Simulation summary

Calculations on Cs5Ta2Nb3O10F10 (Pc) with r2SCAN meta-GGA yield an atomic volume of 16.9 Å³ per atom. With r2SCAN meta-GGA, we obtain for Ba3TiO5 (Amm2) a modulus of elasticity in shear of 46 GPa and a Young's modulus of elasticity of 119 GPa. Calculations on Sr4Zn4Sn19 (I-43m) with r2SCAN meta-GGA yield a modulus of elasticity in shear of 17 GPa and a Young's modulus of elasticity of 44 GPa. Calculations on Li4CuAgSb2 (P-4m2) with Meep, on r²SCAN+rVV10 with the gap of HSE06 yield a wire-grid PER at 365 nm of 57.5 dB and a wire-grid polarizer transmittance at 365 nm of 57 %. Calculations on In11S16 (R-3m) with r2SCAN meta-GGA yield a density of 4.57 g cm⁻³, a ΔE vs. competing phases of -3 meV atom⁻¹ and a N(EF) of 0.04 per eV per atom. With r²SCAN+rVV10, we obtain for the (11-22) surface of SbTe2 (P-3m1) (remark: perhaps lowered by a distortion) a specific surface energy of 0.27 J/m2. Calculations on BaSrAu3 (Cmcm) with r2SCAN meta-GGA yield a bulk modulus B of 47 GPa. With r2SCAN meta-GGA, we obtain for Lu3Sc4MgIr8 (Pm-3m) a resistivity ρ at 300 K of 2.7 μΩ cm. With r²SCAN+U, we obtain for FeAlBP3O12 (P-3) a bulk modulus B of 80 GPa. With r²SCAN+rVV10, we obtain for TaReO6 (P1) a bulk modulus B of 26 GPa. With r²SCAN+U, we obtain for Be18Al3CrO24 (P-31m) an atomic volume of 7.4 Å³ per atom. Calculations on Al2MoO6 (P4_2/mnm) with r2SCAN meta-GGA yield a density of 4.73 g cm⁻³, a ΔE vs. competing phases of 60 meV atom⁻¹ and an E_coh of 6.03 eV/atom. Calculations on BeMnO2 (I-42d) (temperature: 300) with r²SCAN+U (remark: without scattering by spins) yield a maximum directional κL at 300 K from the r2SCAN+U phonon Boltzmann transport equation of 24.50 W/(m·K), a r2SCAN+U BTE mean phonon thermal conductivity at 300 K neglecting phonon-isotope scattering of 22.91 W/(m·K), a κL along a at 300 K (BTE, r2SCAN+U) of 24.50 W/(m·K), a lattice thermal conductivity along the b axis at 300 K (BTE, r2SCAN+U) of 24.50 W/(m·K) and a lattice thermal conductivity along the c axis at 300 K (BTE, r2SCAN+U) of 19.70 W/(m·K). With r2SCAN meta-GGA, we obtain for the (100) surface of PtZn4 (Cm) a specific surface energy of 1.22 J/m2. Calculations on Ca6FeN5 (Pnma) with r2SCAN meta-GGA yield a density of 2.99 g cm⁻³, a ΔE vs. competing phases of -14 meV atom⁻¹ and an E_coh of 4.38 eV/atom. With r²SCAN+U, we obtain for MnIr2O4 (Fd-3m) an atomic volume of 12.0 Å³ per atom.